Simulation summary

[PBEsol] CoAl (cobalt aluminide) (space group P2₁3, no. 198): mean density of states in a window of roughly ±0.2 eV centred on EF = 0.780 states/eV per atom
[r2SCAN] Cu-Ag-Sn compound Cu₂AgSn (space group P-6m2, no. 187): mean density of states in a window of roughly ±0.2 eV centred on EF = 0.418 states/eV per atom, average Fermi velocity = 9.162 10⁵ m/s, ħω_p (directional average) = 8.199 eV, in-plane Drude plasma frequency = 8.236 eV, c-axis unscreened plasma energy = 8.125 eV, (ρλ)_avg over directions = 7.975 10⁻¹⁶ Ω m²
[BLYP] ordered Ta₀.₅Nb₀.₅C (space group P4/mmm, no. 123): mean density of states in a window of roughly ±0.2 eV centred on EF = 0.346 states/eV per atom, average Fermi velocity = 8.314 10⁵ m/s
[r2SCAN] rutile iridium oxide: mean density of states in a window of roughly ±0.2 eV centred on EF = 0.474 states/eV per atom